DFT results

Within r2SCAN meta-GGA, ScHfN (P-6m2) is found to have a density of states within about 0.2 eV of the Fermi level of 0.346 states/eV per atom. Within DFT (PBEsol), B2 VRu (Pm-3m) (+1.5% biaxial strain in the (110) plane) is found to have a density of states within about 0.2 eV of the Fermi level of 1.655 states/eV per atom, a mean Fermi velocity of 2.934 10⁵ m/s, an energy relative to the unstrained cell of 7.307 meV/atom and a mean in-plane stress, positive in tension of 5.703 GPa. Within MS-PBEl, CrNbC2 (Pmm2) is found to have a density of states within about 0.2 eV of the Fermi level of 0.748 states/eV per atom and a mean Fermi velocity of 2.714 10⁵ m/s. RuB (P-6m2) (+1.2% biaxial strain in the (11-20) plane) was studied in LAK, where its density of states within about 0.2 eV of the Fermi level equals 0.276 states/eV per atom, its mean Fermi velocity equals 6.702 10⁵ m/s, its energy relative to the unstrained cell equals 5.981 meV/atom and its mean in-plane stress, positive in tension equals 7.690 GPa. Within DFT-LDA, NiBiTe (Pmn21) is found to have a density of states within about 0.2 eV of the Fermi level of 0.570 states/eV per atom. Within DFT-LDA, CGeSi4 (Imm2) is found to have a density of states within about 0.2 eV of the Fermi level of 0.074 states/eV per atom. Within mBEEF, HfTiInN (P-3m1) is found to have a density of states within about 0.2 eV of the Fermi level of 0.398 states/eV per atom. Within HSE06 hybrid DFT, Al2RuGa3 (R-3m) is found to have a density of states within about 0.2 eV of the Fermi level of 0.384 states/eV per atom. Within WC, Hf2RhAu (P4/mmm) is found to have a density of states within about 0.2 eV of the Fermi level of 0.838 states/eV per atom and a mean Fermi velocity of 4.535 10⁵ m/s. Zr4InN2S (P-6m2) was studied in DFT-LDA, where its density of states within about 0.2 eV of the Fermi level equals 0.379 states/eV per atom. Within DFT (PBEsol), MoPt2-type VPt2 (+2% biaxial strain in the (001) plane, other dimensions held) is found to have a density of states within about 0.2 eV of the Fermi level of 0.735 states/eV per atom, a mean Fermi velocity of 4.390 10⁵ m/s, an energy relative to the unstrained cell of 22.12 meV/atom and a mean in-plane stress, positive in tension of 11.75 GPa. V5Pd (Cmmm) (at 4.5 GPa) was studied in WC, where its density of states within about 0.2 eV of the Fermi level equals 0.895 states/eV per atom. Within rVV10, PbSbTe3 (P21/m) is found to have a density of states within about 0.2 eV of the Fermi level of 0.618 states/eV per atom. Pt5Au (P4/mmm) was studied in HSE06 hybrid DFT, where its density of states within about 0.2 eV of the Fermi level equals 0.972 states/eV per atom. Sn2V2CGe3 (Pmm2) was studied in AM05, where its density of states within about 0.2 eV of the Fermi level equals 0.706 states/eV per atom and its largest spin moment on one atom equals 0.002 μB. Within optB88-vdW, MgCaNi2P2 (P-3m1) is found to have a density of states within about 0.2 eV of the Fermi level of 0.456 states/eV per atom. Within HSE06 hybrid DFT, Sr2Au (I4/mcm) is found to have a density of states within about 0.2 eV of the Fermi level of 0.686 states/eV per atom. Co2CuSi2 (P4/mbm) was studied in SCAN+rVV10, where its density of states within about 0.2 eV of the Fermi level equals 0.289 states/eV per atom. Within r2SCAN meta-GGA, Ag2Zn3 (R-3m) is found to have a density of states within about 0.2 eV of the Fermi level of 0.215 states/eV per atom. Within vdW-DF-cx, Ta2Ag (P4/nmm) is found to have a density of states within about 0.2 eV of the Fermi level of 0.648 states/eV per atom. Within MS-B86bl, Ta2Co (I4/mcm) is found to have a density of states within about 0.2 eV of the Fermi level of 0.841 states/eV per atom. ScTiN (P3m1) (on the lattice of ScZrN) was studied in HSE06 hybrid DFT, where its density of states within about 0.2 eV of the Fermi level equals 0.597 states/eV per atom and its mean Fermi velocity equals 3.323 10⁵ m/s. Within DFT (PBEsol), Pt3Au2Cu (P-3m1) (-1% uniaxial strain along [1-100]) is found to have a density of states within about 0.2 eV of the Fermi level of 0.539 states/eV per atom, an energy relative to the unstrained cell of 1.104 meV/atom and a uniaxial stress, positive in tension of -2.442 GPa. Re2N (P63/mmc) was studied in DFT-LDA, where its density of states within about 0.2 eV of the Fermi level equals 0.367 states/eV per atom.